Calculated properties

- CaBr2·4H2O (P-1): r2SCAN+rVV10 n(O 2p) per atom summed over filled states 5.0, occupied O 2p band center relative to the valence band maximum -4.42 eV, n(H 1s) per atom summed over filled states 0.4, occupied H 1s band center relative to the valence band maximum -7.12 eV, n(Br 4p) per atom summed over filled states 5.7, occupied Br 4p band center relative to the valence band maximum -0.76 eV
- La₂Sc₄Si₃O₂ (I4/mmm): r2SCAN n(La 5d) per atom summed over filled states 2.1, occupied La 5d band center relative to the Fermi level -2.06 eV, n(La 4f) per atom summed over filled states 0.1, occupied La 4f band center relative to the Fermi level -1.66 eV, n(Sc 3d) per atom summed over filled states 1.7, occupied Sc 3d band center relative to the Fermi level -2.92 eV
- Rb2Zn3PuF12 (C2/m): r2SCAN+U n(Pu 5f) per atom summed over filled states 4.6, occupied Pu 5f band center relative to the valence band maximum -1.91 eV, n(F 2p) per atom summed over filled states 5.7, occupied F 2p band center relative to the valence band maximum -3.01 eV
- LaPd₂Sb₂ (I4/mmm): r2SCAN n(La 5d) per atom summed over filled states 2.1, occupied La 5d band center relative to the Fermi level -2.45 eV, n(La 4f) per atom summed over filled states 0.2, occupied La 4f band center relative to the Fermi level -1.66 eV, n(Pd 4d) per atom summed over filled states 9.4, occupied Pd 4d band center relative to the Fermi level -3.38 eV
- Ta2Ni9Sn (P4/mmm): r2SCAN n(Sn 5p) per atom summed over filled states 3.2, occupied Sn 5p band center relative to the Fermi level -4.59 eV
- half-Heusler LuNiBi: r2SCAN n(Lu 5d) per atom summed over filled states 2.3, n(Lu 4f) per atom summed over filled states 14, occupied Lu 4f band center relative to the valence band maximum -5.26 eV, n(Ni 3d) per atom summed over filled states 9.0, occupied Ni 3d band center relative to the valence band maximum -2.07 eV, n(Bi 6s) per atom summed over filled states 1.6
- Ba2Zn4GaSn3 (P-4m2): r2SCAN n(Ga 4p) per atom summed over filled states 2.7, occupied Ga 4p band center relative to the Fermi level -2.49 eV, n(Sn 5s) per atom summed over filled states 1.7, occupied Sn 5s band center relative to the Fermi level -7.39 eV, n(Sn 5p) per atom summed over filled states 3.8, occupied Sn 5p band center relative to the Fermi level -2.38 eV
- C₁₂H₁₂Cl₃FN₄O₃S (P1): r2SCAN+rVV10 n(F 2p) per atom summed over filled states 5.3, occupied F 2p band center relative to the valence band maximum -4.99 eV
- C₁₂H₂₄N₂O₆S₂V (P1): r2SCAN+rVV10 n(N 2p) per atom summed over filled states 3.7, occupied N 2p band center relative to the valence band maximum -5.85 eV, n(H 1s) per atom summed over filled states 0.6, occupied H 1s band center relative to the valence band maximum -6.20 eV, n(V 3d) per atom summed over filled states 3.1, occupied V 3d band center relative to the valence band maximum -2.98 eV
- CsAuBr₄ (C2/c): r2SCAN+rVV10 n(Cs 5p) per atom summed over filled states 6.0, occupied Cs 5p band center relative to the valence band maximum -6.36 eV, n(Au 5d) per atom summed over filled states 9.2, occupied Au 5d band center relative to the valence band maximum -3.71 eV, n(Br 4p) per atom summed over filled states 5.4, occupied Br 4p band center relative to the valence band maximum -1.36 eV
- Hg₄TeS₃ (Pmn2₁): r2SCAN+rVV10 n(Hg 5d) per atom summed over filled states 10, occupied Hg 5d band center relative to the Fermi level -6.71 eV, n(Te 5s) per atom summed over filled states 1.9, occupied Te 5s band center relative to the Fermi level -11.10 eV, n(Te 5p) per atom summed over filled states 4.9, occupied Te 5p band center relative to the Fermi level -2.16 eV
- Na₃MnF₇ (Cm): r2SCAN+U n(Mn 3d) per atom summed over filled states 4.6, occupied Mn 3d band center relative to the valence band maximum -4.99 eV, n(F 2p) per atom summed over filled states 5.6, occupied F 2p band center relative to the valence band maximum -3.16 eV
- YNi₄P₃ (P4/mmm): r2SCAN n(Y 4d) per atom summed over filled states 2.4, n(Ni 3d) per atom summed over filled states 8.9, occupied Ni 3d band center relative to the Fermi level -2.41 eV, n(P 3p) per atom summed over filled states 3.8, occupied P 3p band center relative to the Fermi level -5.39 eV
- Bi₂GaO₅ (C2/c): r2SCAN n(Bi 6s) per atom summed over filled states 1.6, occupied Bi 6s band center relative to the Fermi level -8.79 eV, n(Bi 6p) per atom summed over filled states 1.2, occupied Bi 6p band center relative to the Fermi level -4.39 eV, n(Ga 4s) per atom summed over filled states 0.5, occupied Ga 4s band center relative to the Fermi level -6.20 eV
- C₁₇H₁₉ClN₂Ti (P-1): r2SCAN+rVV10 n(C 2p) per atom summed over filled states 2.9, occupied C 2p band center relative to the valence band maximum -4.91 eV, n(Cl 3p) per atom summed over filled states 5.5, occupied Cl 3p band center relative to the valence band maximum -2.66 eV
- vivianite (Fe₃(PO₄)₂·8H₂O): r2SCAN+U+rVV10 n(O 2p) per atom summed over filled states 5.1, occupied O 2p band center relative to the valence band maximum -5.41 eV
- La₂IrO₆ (P2₁/c): r2SCAN n(La 5d) per atom summed over filled states 1.1, occupied La 5d band center relative to the valence band maximum -3.15 eV, n(La 4f) per atom summed over filled states 0.2, occupied La 4f band center relative to the valence band maximum -2.14 eV, n(Ir 5d) per atom summed over filled states 6.0, occupied Ir 5d band center relative to the valence band maximum -4.98 eV
- Ca3Pd3Cu2 (Cmcm): r2SCAN n(Pd 4d) per atom summed over filled states 9.7, occupied Pd 4d band center relative to the Fermi level -2.80 eV, n(Cu 3d) per atom summed over filled states 9.8, occupied Cu 3d band center relative to the Fermi level -2.57 eV
- C13H15NO3 (P-1): r2SCAN+rVV10 n(C 2p) per atom summed over filled states 2.7, occupied C 2p band center relative to the valence band maximum -4.70 eV, n(H 1s) per atom summed over filled states 0.7, occupied H 1s band center relative to the valence band maximum -5.04 eV, n(O 2p) per atom summed over filled states 4.5, occupied O 2p band center relative to the valence band maximum -3.59 eV
- RbCuNb₃Cl₉ (P-1): r2SCAN n(Rb 4p) per atom summed over filled states 6.0, occupied Rb 4p band center relative to the valence band maximum -11.21 eV, n(Cu 3d) per atom summed over filled states 9.8, occupied Cu 3d band center relative to the valence band maximum -0.48 eV, n(Nb 4d) per atom summed over filled states 3.8, occupied Nb 4d band center relative to the valence band maximum -3.11 eV
- BaMnPuSe₄ (P2₁/m): r2SCAN+rVV10 n(Ba 5p) per atom summed over filled states 6.0, occupied Ba 5p band center relative to the valence band maximum -12.88 eV, n(Mn 3d) per atom summed over filled states 5.4, occupied Mn 3d band center relative to the valence band maximum -2.81 eV, n(Pu 6d) per atom summed over filled states 2.1, n(Pu 5f) per atom summed over filled states 5.3
- Pu₂C₃ (I-43d): r2SCAN n(Pu 6d) per atom summed over filled states 2.1, occupied Pu 6d band center relative to the Fermi level -3.61 eV, n(Pu 5f) per atom summed over filled states 5.2, occupied Pu 5f band center relative to the Fermi level -1.08 eV, n(C 2p) per atom summed over filled states 2.9, occupied C 2p band center relative to the Fermi level -4.31 eV
- CaMg₂Ni₉ (R-3m): r2SCAN n(Ni 3d) per atom summed over filled states 8.9, occupied Ni 3d band center relative to the Fermi level -1.92 eV
- Cu2VO3(PO4) (Cm): r2SCAN+U n(Cu 3d) per atom summed over filled states 9.1, occupied Cu 3d band center relative to the valence band maximum -3.12 eV, n(V 3d) per atom summed over filled states 2.9, occupied V 3d band center relative to the valence band maximum -3.50 eV, n(P 3p) per atom summed over filled states 1.0, occupied P 3p band center relative to the valence band maximum -5.26 eV